Computed values

Task: estimate the r²SCAN result for TmTa5B12 (space group No. 47).
Answer: volumetric mass density 11.79 g/cm3 and N(E_F) 0.259 per eV per atom